First-principles data

IrPtTe3 in R-3m, no. 166 was studied in r²SCAN+rVV10, where its calculated bandgap energy equals 0.00 eV.